First-principles data

BiFeO3 (R3c), +1% biaxial strain parallel to (10-10) by SevenNet-l3i5 (machine-learned potential) -> E_strained − E_unstrained 1.059 meV per atom, half-trace of the in-plane stress tensor (compression negative) 1.294 GPa
SnSi11 (R3), +3% biaxial strain in the (0001) plane by LDA -> E_strained − E_unstrained 23.61 meV per atom, half-trace of the in-plane stress tensor (compression negative) 5.816 GPa
Ni6InAs (P4/mmm), -1.5% biaxial strain in (001), no Poisson relaxation by PBE -> E_strained − E_unstrained 6.951 meV per atom, half-trace of the in-plane stress tensor (compression negative) -6.016 GPa
ordered CsPbCl1.5Br1.5 (P-4m2), +2% biaxial strain parallel to (001) by PET-OMAD-S (machine-learned potential) -> E_strained − E_unstrained 4.924 meV per atom, half-trace of the in-plane stress tensor (compression negative) 1.006 GPa
Bi3TeSe2 (P-3m1), -3% biaxial strain in the (0001) plane by PET-OMat-S+D3(BJ) (machine-learned potential) -> E_strained − E_unstrained 7.100 meV per atom, half-trace of the in-plane stress tensor (compression negative) -1.376 GPa
ordered Sr0.5Ca0.5TiO3 (Cmmm), +2% biaxial strain parallel to (001) by PBE -> E_strained − E_unstrained 8.011 meV per atom, half-trace of the in-plane stress tensor (compression negative) 5.540 GPa
ordered Si0.5Ge2.5N4 (R-3m), shear strain of +2.25% between the [11-20] and [1-100] directions by PBEsol -> E_strained − E_unstrained 3.074 meV per atom, shear stress 4.456 GPa
Mo3CrN4 (P2/m), +3% biaxial strain in (001), no Poisson relaxation by PET-OMat-S (machine-learned potential) -> E_strained − E_unstrained 33.21 meV per atom, half-trace of the in-plane stress tensor (compression negative) 17.09 GPa
CsRbSnBr2Cl4 (I-4m2), shear strain of +3% between the [100] and [001] directions by MACE-MPA-0 (machine-learned potential) -> E_strained − E_unstrained 0.545 meV per atom, shear stress 0.168 GPa
Zn3Al2Ge3N8 (Pm), -1.6% strain applied along the [100] axis by MACE-MPA-0 (machine-learned potential) -> E_strained − E_unstrained 1.843 meV per atom, uniaxial stress (+ tensile, − compressive) -2.987 GPa
Sr3CuFe2O6 (P4/mmm), +1.6% biaxial strain in (001), no Poisson relaxation by PET-OMat-S (machine-learned potential) -> E_strained − E_unstrained 6.499 meV per atom, half-trace of the in-plane stress tensor (compression negative) 4.518 GPa
cubic BaTiO3 (Pm-3m), +2% strain applied along the [111] axis by PET-MAD-S 1.6 (machine-learned potential) -> E_strained − E_unstrained 4.625 meV per atom, uniaxial stress (+ tensile, − compressive) 5.782 GPa
ScGa3O6 (Cm), +3% biaxial strain parallel to (001) by PET-OMat-S+D3(BJ) (machine-learned potential) -> E_strained − E_unstrained 19.18 meV per atom, half-trace of the in-plane stress tensor (compression negative) 8.732 GPa
Co3NiSi8 (C2/m), +2.4% biaxial strain in the (100) plane by PBE (remark: doubtful) -> E_strained − E_unstrained 14.43 meV per atom
ZrWTe8 (P422), +2.4% biaxial strain parallel to (001) by PBEsol -> E_strained − E_unstrained 9.499 meV per atom, half-trace of the in-plane stress tensor (compression negative) 2.098 GPa
TiTaNbRu3 (Pmm2), -2.25% biaxial strain parallel to (001) by PBEsol (remark: doubtful) -> E_strained − E_unstrained 16.00 meV per atom
Fe2Pt3Ni3 (Cmmm), +1.5% uniaxial strain along [010] by MACE-MPA-0 (machine-learned potential) -> E_strained − E_unstrained 1.859 meV per atom, uniaxial stress (+ tensile, − compressive) 3.028 GPa
beta-Sn3N4 (P63/m), +1% biaxial strain in the (11-20) plane by PBE -> E_strained − E_unstrained 1.647 meV per atom, half-trace of the in-plane stress tensor (compression negative) 1.601 GPa
ScIn4GaN6 (P3m1), +0.5% biaxial strain parallel to (0001) by LDA -> E_strained − E_unstrained 0.500 meV per atom, half-trace of the in-plane stress tensor (compression negative) 1.260 GPa
ordered ZnS0.5Se0.5 (P-4m2), -1.6% biaxial strain parallel to (001) by PBEsol -> E_strained − E_unstrained 3.105 meV per atom, half-trace of the in-plane stress tensor (compression negative) -1.429 GPa
Sc4In3N7 (C2/m), +1% strain applied along the [010] axis by SevenNet-l3i5 (machine-learned potential) -> E_strained − E_unstrained 0.919 meV per atom, uniaxial stress (+ tensile, − compressive) 2.380 GPa
Na2HgO2 (I4/mmm), shear strain of +1.2% between the [100] and [001] directions by PET-OMat-S (machine-learned potential) -> E_strained − E_unstrained 0.113 meV per atom, shear stress 0.166 GPa
Cs2Sn2Cl3Br3 (P-4m2), +3.6% uniaxial strain along [100] by MACE-MPA-0+D3(BJ) (machine-learned potential) -> E_strained − E_unstrained 6.503 meV per atom, uniaxial stress (+ tensile, − compressive) 1.493 GPa
epsilon-Ag3Sn, -1.2% biaxial strain parallel to (001) by PBEsol (remark: doubtful) -> E_strained − E_unstrained 2.068 meV per atom
VAsBr, 2D sheet, +1% in-plane biaxial strain by SevenNet-0 (machine-learned potential) -> E_strained − E_unstrained 2.061 meV per atom, avg. in-plane σ_2D (tension > 0) 1.081 N/m
PbSnSTe (Pmm2), +3% biaxial strain in (001), no Poisson relaxation by PBE -> E_strained − E_unstrained 15.13 meV per atom, half-trace of the in-plane stress tensor (compression negative) 2.381 GPa
PbSnTe2 (P4/mmm), +0.8% strain applied along the [001] axis by r2SCAN -> E_strained − E_unstrained 0.719 meV per atom, uniaxial stress (+ tensile, − compressive) 0.885 GPa
GeO2 (C2221), -2% biaxial strain parallel to (001) by PBEsol -> E_strained − E_unstrained 3.141 meV per atom, half-trace of the in-plane stress tensor (compression negative) -1.308 GPa
ScAl2N3 (Cm), +1.2% strain applied along the [100] axis by SevenNet-0 (machine-learned potential) -> E_strained − E_unstrained 0.960 meV per atom, uniaxial stress (+ tensile, − compressive) 2.160 GPa
SbNbC2, 2D sheet, uniaxial strain of +2.4% in the sheet plane, transverse to the shortest primitive vector, no Poisson relaxation by SevenNet-0 (machine-learned potential) -> E_strained − E_unstrained 3.864 meV per atom, 2D uniaxial stress σ (positive in tension) 1.992 N/m
InGaAlSb3 (P3m1), +2.25% strain applied along the [1-100] axis by PBE -> E_strained − E_unstrained 3.082 meV per atom, uniaxial stress (+ tensile, − compressive) 1.410 GPa
VP2O7 (P21/c), -2.4% biaxial strain parallel to (001) by PET-OMat-S (machine-learned potential) -> E_strained − E_unstrained 4.717 meV per atom, half-trace of the in-plane stress tensor (compression negative) -2.275 GPa